binary-encounter-Bethe (BEB) theory on G0W0 levels//ωB97X-D3(BJ) run on gaseous SiMe3(iBu), name: isobutyltrimethylsilane (remark: not checked against measurements) finished: Maxwellian-averaged ionization rate coefficient at an electron temperature of 2 eV = 4.6e-16 m³/s, Maxwellian-averaged ionization rate coefficient at an electron temperature of 3 eV = 4.4e-15 m³/s, Maxwellian-averaged ionization rate coefficient at an electron temperature of 5 eV = 3.2e-14 m³/s, Maxwellian-averaged ionization rate coefficient at an electron temperature of 10 eV = 1.7e-13 m³/s
DFT-HSE06 run on monoclinic zirconium dioxide, Ge–Si defect pair (GeZr–SiZr), charge -1, spin 1/2, about C1 symmetry, nucleus: Zr with 7 O at 2.05 to 2.27 Å, 3.64 Å from the atom with the most spin (remark: this charge is never the stable one; the isotropic part is numerically unsure by about 3 MHz; the isotropic part lacks core polarization) finished: smallest-magnitude principal value of the ⁹¹Zr hyperfine tensor = -3.90 MHz, ⁹¹Zr hyperfine interaction tensor eigenvalue of second-largest magnitude = -4.35 MHz, ⁹¹Zr principal hyperfine coupling constant of largest magnitude = -7.65 MHz
PBEsol ΔSCF on r²SCAN+rVV10 geometries run on pristine monoclinic HfO2(-111), Mg atom (bonded to 3 C, and to 3 O of the surface) of intact adsorbed MgCp2, coverage 0.76 per nm² (remark: its lab check passed, but had no case like this; partly dissociated, with a bond stretched by over 18%; its calibration, in a metal, may not carry over) finished: Mg 2p3/2 core-level binding energy (CLBE, from the surface's pre-adsorption vacuum level, aligned to one measured peak) = 55.22 eV
r²SCAN ΔSCF run on amorphous SiO2 between TiN(001) electrodes with 1.7 more O per nm², O atom (bonded to 1 Si at 1.62 Å and 1 La at 2.20 Å with an angle of 149°; bonded to the added La; 3.7 Å into the amorphous SiO2 from the electrode's outer plane) at La on Si's site (2.9 Å into the amorphous SiO2 from the electrode's outer plane) in a stack (remark: atoms' shifts narrowly missed their lab check; one small model of the interface; atoms move off their sites; the shift's zero is unsure by a few tenths of an eV) finished: O 1s XPS chemical shift from the mean binding energy 3–5.5 Å from the metal electrode in defect-free amorphous SiO2 = -2.14 eV
LAK with a full core hole on r²SCAN geometries run on non-crystalline In-Ga oxide of metal composition In:Ga = 3:1, mean spectrum of 8 random O atoms, defect-free, quenched sample 5, 1 eV broadening, energy scale calibrated to ZnO's measured peak (remark: such values missed their lab check; a learned potential made the glass) finished: onset energy of the oxygen K-edge NEXAFS spectrum at the 0.25 Mb level = 531.75 eV, center of mass of the O K-edge XAS spectrum between 528 and 548 eV = 538.33 eV, E_peak (O K-edge XAS, peak 1 of 2) = 533.8 eV, O K-edge absorption peak energy (2nd of 2 peaks) = 536.7 eV
DFT-r2SCAN run on 2H-tungsten disulphide, vacancy–H defect pair (V_{S}–H_{i}), 2H polytype, at the measured lattice, charge -1, C3v symmetry, local vibrational mode: the 2nd highest of 2, 2-fold degenerate (remark: the ground state's spin is unsure) finished: mode frequency (harmonic) = 498 cm^-1, harmonic vibrational wavenumber (fewer displacements, as in the comparison of functionals) = 500 cm^-1
PW6B95-D3(BJ)//ωB97X-D3(BJ) run on gas-phase ligand exchange MoO2(acac)2 + BCl3 → MoO2(acac)Cl + BCl2OC(CH3)(CHC(CH3)(O)), acac: acetylacetonate (remark: not checked against measurements) finished: reaction enthalpy ΔH_r (298 K) = -81.7 kJ mol⁻¹
r²SCAN+rVV10 on rev-vdW-DF2 geometries run on unfunctionalized AlN(10-10), ordered monolayer of the thiol C10H5F17S (R-SH → RS* + H*, R = 1H,1H,2H,2H-perfluorodecyl, H* on a surface anion), 3.24 molecules per nm², 1 per cell (remark: not checked against measurements) finished: energy change per molecule on reaction of the gas with the uncoated surface (negative if energy is released) = -4.08 eV
G0W0@ωB97X-D3(BJ)//ωB97X-D3(BJ) run on gaseous Nb(NtBu)Cl3, name: (tert-butylimido)trichloroniobium (remark: not checked against measurements) finished: ionisation energy of occupied level 13, counted from the highest, degenerate levels grouped = 22.8 eV, ionisation energy of occupied level 14, counted from the highest, degenerate levels grouped = 23.4 eV, ionisation energy of occupied level 15, counted from the highest, degenerate levels grouped = 24.4 eV, ionisation energy of occupied level 16, counted from the highest, degenerate levels grouped = 27.3 eV
PBEsol ΔSCF on HSE06 geometries run on (001)Si/SiO2 structure (model no. 4), added F atom (bonded to 1 Si at 1.57 Å; 1.9 Å into the amorphous SiO2 from the interface) at a Si dangling bond (backed by three O) with added F (charge 0; 2.6 Å into the amorphous SiO2 from the interface) in a stack (remark: atoms' shifts narrowly missed their lab check; one small model of the interface) finished: Si-VBM-referenced F 1s binding energy E_b with single-line calibration to experiment = 686.47 eV
DFT-r2SCAN run on non-crystalline Ga-Zn oxide of metal composition Ga:Zn = 1:5, O atom (bonded to 2 Ga and 1 Zn; 3.57 Å from the defect) at an O vacancy holding one H (charge +1; as H on metal; the missing O was bonded to 2 Ga and 1 Zn; nearest metals Ga at 1.9 Å, Ga at 2.0 Å, Zn at 2.6 Å, Zn at 3.0 Å and Zn at 3.4 Å) (remark: such values missed their lab check; a learned potential made the glass) finished: ¹⁷O NMR quadrupolar coupling parameter C_Q = 5.38 MHz, electric field gradient asymmetry parameter = 0.59
RPBE//rev-vdW-DF2 run on reaction Rh(acac)3* → Rh(CH3C(O)CC(CH3)O)(acac)2* + H* on Al/Rh-terminated RhAl(110), acac: acetylacetonate (remark: this method puts whole depositions too far uphill; the surface itself rearranges; close to its periodic image, so may depend on the cell's size) finished: energy change of the surface reaction, each species adsorbed on its own = -1.27 eV
HSE06+rVV10 on r²SCAN+rVV10 geometries run on one Ca atom on free-standing monolayer 1H-MoTe2 with one Mo vacancy, where it lands, in a periodic sheet of 62 atoms finished: highest occupied molecular orbital (HOMO) energy with respect to the vacuum on the atom's side of the sheet = -4.22 eV, energy of the lowest unoccupied state referenced to the atom-side vacuum level = -3.59 eV
r²SCAN+rVV10 run on SiO2(101) (α-cristobalite, 4.9 single silanols/nm²), band of the O-H stretch of weakly hydrogen-bonded OH bonded to Si (the lower in wavenumber of 2 such; one mode per cell) at the reacting site before the step O-H* + Si(nPr)Cl3 → O-Si(nPr)Cl2* + HCl, 1.6 nm² cell finished: d_avg of the bonds involved in the stretching mode = 0.968 Å, longitudinal Cartesian force constant between the bonded atoms = 47.1 eV/Å², H···O hydrogen-bond length = 2.30 Å
DFT-r2SCAN run on zinc-blende gallium(III) phosphide, O–H defect pair (O_{P}–H_{i}), charge +2, Cs symmetry, local vibrational mode: the highest of 4, mainly a stretch of O-H finished: deuterium isotopic shift Δν in the harmonic approximation (D substituted for the defect H) = -974.2 cm^-1, ν(H)/ν(D) (harmonic, H → D at the defect) = 1.374, isotopic shift in harmonic frequency when the defect's ¹⁶O is replaced by ¹⁸O = -11.7 cm^-1
rev-vdW-DF2//r²SCAN+rVV10 run on initially bare rutile GeO2(110), after adsorbing 5.6 HCl per nm², removal of one surface atom as GeCl4(g), 1.07 nm² cell (remark: not checked against measurements; an upper bound; sensitive to the slab's thickness) finished: energy of removal at the most favourable site found, using surface ligands where any are needed = 1.75 eV
PBEsol ΔSCF on HSE06 geometries run on a-Al2O3/a-InGa3Zn2O8 stack, Al atom (bonded to 4 O at 1.73 to 1.86 Å; 1.9 Å from the defect's centre; 0.2 Å into the amorphous InGa3Zn2O8 from the interface) at N on O's site with added H (charge +4; spin moment 2 μB; 0.4 Å into the amorphous InGa3Zn2O8 from the interface) in a stack (remark: atoms' shifts narrowly missed their lab check; one small model of the interface; the mean of any spin-split line; includes a wider rearrangement of the stack; an unsure alignment; the frozen core made Al's shifts 12% off in test molecules) finished: Al 2p BE shift vs. the same atom without the defect = 0.22 eV
PBEsol + non-self-consistent spin-orbit coupling on rescaled r²SCAN geometries run on HfN (space group Fm-3m), free-standing 0.44 nm diameter [100] nanowire, 6 atoms per repeat, as Hf3N3, 300 K, current along the wire (remark: not checked against measurements; run without spin, though it may be magnetic) finished: ballistic conductance at -0.2 eV relative to the Fermi level = 1.00 G₀, ballistic conductance at -0.1 eV relative to the Fermi level = 1.01 G₀, ballistic conductance at +0.1 eV relative to the Fermi level = 1.96 G₀, ballistic conductance at +0.2 eV relative to the Fermi level = 2.00 G₀
PW6B95-D3(BJ)//ωB97X-D3(BJ) run on gas-phase reaction SiClI2CH3 + HI → SiClI3 + CH4 (remark: the same calculation in ωB97M-V missed its lab check on activation energies) finished: activation enthalpy at 298 K relative to the separated reactants on the singlet surface = 198.4 kJ mol⁻¹
DD-PBE0 on r²SCAN geometries run on an extra Ni atom in fluorosilicate glass (SiOF) with 7% F, charge +1, mean over cells (remark: not checked against measurements; the glass is a bond-switching model) finished: E_m (10 Å, from lowest-energy site) = 0.63 eV
HSE06 ΔSCF run on Si(001)–HfO2 interface, Hf atom (bonded to 5 O at 1.96 to 2.15 Å; 3.7 Å from the defect's centre; 2.3 Å into the amorphous HfO2 from the interface) at a Si vacancy (charge 0; 0.4 Å into the Si from the interface) in a stack (remark: atoms' shifts narrowly missed their lab check; one small model of the interface; the frozen core made Hf's shifts 21% too large in test molecules) finished: ΔE_B(Hf 4f) referenced to the average line position inside the a-HfO2 layer without the defect = 0.28 eV
harmonic transition-state theory on rev-vdW-DF2 run on the reaction CHCCCHCHO* → CHCCCHCO* + H* on Ir(100) (remark: this method missed its lab check on barriers) finished: log10 k_f(200 °C) in s⁻¹ = 7.8, log10 k_f(300 °C) in s⁻¹ = 8.9, log10 k_f(400 °C) in s⁻¹ = 9.6, lg(k_rev/s⁻¹) at 300 °C, site-normalised, unit coverages = 4.1
RPBE//rev-vdW-DF2 run on reaction MoHCp(CO)3* → MoHCp(CO)2* + CO* on Mo(110) precovered with 11.4 O per nm², 1.75 nm² cell (remark: the layer has a lower arrangement that the search missed) finished: E_a,app (from the gas-phase reactant) = 0.08 eV, transition-state energy relative to that on the clean surface, both referenced to the gas phase = 2.96 eV
optB88-vdW on rev-vdW-DF2 geometries run on unpassivated (10-10) face of wurtzite ZnO, ordered monolayer of C6H6O (R-OH → RO* + H*, R = phenyl, H* on a surface anion) (remark: not checked against measurements; a small difference, which magnifies errors) finished: incremental reaction energy per added molecule (2.39 → 2.98 nm⁻², negative if exothermic) = -2.5 eV, incremental reaction energy per added molecule (2.98 → 3.98 nm⁻², negative if exothermic) = -1.0 eV